DFT results

DFT (r2SCAN) gives calcite-type ScBO3 a hole Fröhlich coupling constant of 4.6 and a Fröhlich α for electrons of 3.3.
DFT (r2SCAN) predicts that La3SbO7 (space group Cmcm) has a one-dimensional r.m.s. amplitude of vibration of lanthanum atoms at 298 K of 0.073 angstrom, a one-dimensional r.m.s. amplitude of vibration of antimony atoms at 298 K of 0.055 angstrom and a one-dimensional r.m.s. amplitude of vibration of oxygen atoms at 298 K of 0.091 angstrom.
r2SCAN + spin-orbit coupling gives Ruddlesden–Popper Nd2Ti2O5S2 (remark: The undoped crystal's own electrons and holes change the coefficient by 10 μV/K or more up to 10¹⁸ per cm³ at 900 K, and the second set's often at heavier doping and lower temperature too. Those values hang on the gap, and on giving electrons and holes the same relaxation time. r2SCAN usually makes a gap too narrow. In the DFT code and without spin-orbit coupling, HSE06 gives these bands a gap of 2.02 eV) an intrinsic a-axis conductivity per unit relaxation time (σ_a/τ) at T = 600 K of 0.00024 ×10¹⁸ per Ω m s, an intrinsic a-axis conductivity per unit relaxation time (σ_a/τ) at T = 900 K of 0.014 ×10¹⁸ per Ω m s, a σ_cc/τ at zero doping and T = 600 K of 1.5e-06 ×10¹⁸ per Ω m s and a σ_cc/τ at zero doping and T = 900 K of 0.00021 ×10¹⁸ per Ω m s.
r2SCAN+rVV10 gives AgIn4SbSe8 (space group R3m) (at 300 K) a frequency at 50% cumulative lattice thermal conductivity of 21 cm⁻¹ and a frequency at 90% cumulative lattice thermal conductivity of 80 cm⁻¹.